Calculated properties

LiGaSi (lithium gallium silicide) [F-43m] by r²SCAN (remark: signs depend on the cell's orientation) -> piezoelectric constant d14 2.0 pC/N
Sr3Ta6Si4O26 [P-62m] by r²SCAN -> position of the strongest infrared absorption band 756 cm-1, absolute infrared intensity of the most intense band 11310 km/mol, sum of IR intensities 57691 km/mol, wavenumber of the highest-lying longitudinal polar phonon 1199 cm-1
La6Al2SiS14 [P3], conduction electrons by HSE06 + spin-orbit coupling -> 300 K Seebeck coefficient when doped to 1e+18 carriers per cubic centimeter -520 μV/K, 300 K Seebeck coefficient when doped to 1e+19 carriers per cubic centimeter -324 μV/K, 300 K Seebeck coefficient when doped to 1e+20 carriers per cubic centimeter -145 μV/K, 300 K Seebeck coefficient when doped to 1e+21 carriers per cubic centimeter -21 μV/K
BP [R-3m], at 600 kelvin by r²SCAN -> upper cut-off frequency enclosing 50% of the integrated spectral thermal conductivity κ(ω) for 100 nm grains 269 cm-1, upper cut-off frequency enclosing 90% of the integrated spectral thermal conductivity κ(ω) for 100 nm grains 409 cm-1
C6H7NS [Pc] by r2SCAN+rVV10 -> average self-force constant of C 759 N/m, average self-force constant of H 219 N/m, average self-force constant of N 857 N/m, average self-force constant of S 186 N/m
MgZnPdO4 [Imma] by r²SCAN -> Fröhlich coupling constant α for holes 1.94, hole-polaron binding energy E_b 109 meV, hole-polaron mass m_pol 3.3 m_e, effective LO phonon energy ħω_LO 54 meV
NdB3O6 [C2/c], conduction electrons by r2SCAN + spin-orbit coupling -> 300 K Seebeck coefficient when doped to 1e+18 carriers per cubic centimeter -716 μV/K, 300 K Seebeck coefficient when doped to 1e+19 carriers per cubic centimeter -518 μV/K, 300 K Seebeck coefficient when doped to 1e+20 carriers per cubic centimeter -319 μV/K, 300 K Seebeck coefficient when doped to 1e+21 carriers per cubic centimeter -125 μV/K
Ca3Cu2Zn2P4 (calcium copper zinc phosphide) [P-3m1] by r²SCAN -> one-dimensional rms displacement of Ca atoms at 298 K 0.088 Å, one-dimensional rms displacement of Cu atoms at 298 K 0.088 Å, one-dimensional rms displacement of Zn atoms at 298 K 0.095 Å, one-dimensional rms displacement of P atoms at 298 K 0.080 Å
BiInTe (bismuth indium telluride) [Pnma], at 600 kelvin by r2SCAN+rVV10 -> frequency at 50% cumulative lattice thermal conductivity 23 cm-1, frequency at 90% cumulative lattice thermal conductivity 48 cm-1
Sr2VN3 (strontium vanadium nitride) [Cmce], mobile holes (h⁺) by r2SCAN + spin-orbit coupling -> 600 K Seebeck coefficient when doped to 1e+18 carriers per cubic centimeter 685 μV/K, 600 K Seebeck coefficient when doped to 1e+19 carriers per cubic centimeter 487 μV/K, 600 K Seebeck coefficient when doped to 1e+20 carriers per cubic centimeter 290 μV/K, 600 K Seebeck coefficient when doped to 1e+21 carriers per cubic centimeter 110 μV/K
CaSeO3 [P21/c], mobile holes (h⁺) by HSE06 + spin-orbit coupling -> 600 K Seebeck coefficient when doped to 1e+18 carriers per cubic centimeter 810 μV/K, 600 K Seebeck coefficient when doped to 1e+19 carriers per cubic centimeter 612 μV/K, 600 K Seebeck coefficient when doped to 1e+20 carriers per cubic centimeter 414 μV/K, 600 K Seebeck coefficient when doped to 1e+21 carriers per cubic centimeter 215 μV/K
CrThS3 (chromium thorium sulfide) [Pnma] by r²SCAN -> net spin moment 0.00 μB/atom